Calculated properties

* Ge2SbGaTe5 (P3m1), +2.4% biaxial strain in the (0001) plane: rev-vdW-DF2 energy relative to the unstrained cell 6.134 meV/atom, mean in-plane stress, positive in tension 1.424 GPa
* W2NiLi2O8 (P-1), +2% biaxial strain in the (010) plane, other dimensions held: PET-OMat-S (machine-learned potential) energy relative to the unstrained cell 6.898 meV/atom, mean in-plane stress, positive in tension 4.838 GPa
* NaCl-type LaN, +3% shear strain between [110] and [001]: LAK energy relative to the unstrained cell 4.157 meV/atom, shear stress 2.322 GPa
* FeNi (R-3m), +1.6% biaxial strain in the (0001) plane: EAM (force field) energy relative to the unstrained cell 5.946 meV/atom, mean in-plane stress, positive in tension 5.201 GPa
* BiBaLi (P-62m), +2% uniaxial strain along [0001]: PBE+D3 energy relative to the unstrained cell 1.904 meV/atom, uniaxial stress, positive in tension 0.898 GPa
* cubic perovskite TiBaO3, +0.5% uniaxial strain along [110]: rigid-ion Morse (force field) energy relative to the unstrained cell 0.229 meV/atom, uniaxial stress, positive in tension 1.139 GPa
* PtSSe, 2D form, +3% biaxial strain in its plane: MACE-MPA-0 (machine-learned potential) energy relative to the unstrained cell 18.51 meV/atom, mean in-plane stress, positive in tension 2.521 N/m
* HfGe2TiO8 (C2/m), +1% biaxial strain in the (010) plane: PET-OMat-S (machine-learned potential) energy relative to the unstrained cell 2.227 meV/atom, mean in-plane stress, positive in tension 3.245 GPa
* AlGa7P2As6 (R3), +1.2% biaxial strain in the (0001) plane: PET-OMat-S+D3(BJ) (machine-learned potential) energy relative to the unstrained cell 2.817 meV/atom, mean in-plane stress, positive in tension 1.756 GPa
* W4Se5Te3 (Cm), -0.8% biaxial strain in the (100) plane: PBE+D3(BJ) energy relative to the unstrained cell 1.777 meV/atom, mean in-plane stress, positive in tension -1.678 GPa
* MoWSe3Te, 2D form, +1.5% uniaxial strain in its plane, at right angles to a shortest lattice vector: Stillinger-Weber (force field) energy relative to the unstrained cell 2.356 meV/atom, uniaxial stress, positive in tension 1.536 N/m
* Ni3Pd2PtSi3 (Pm), -1% biaxial strain in the (001) plane: MACE-MPA-0 (machine-learned potential) energy relative to the unstrained cell 1.447 meV/atom, mean in-plane stress, positive in tension -1.788 GPa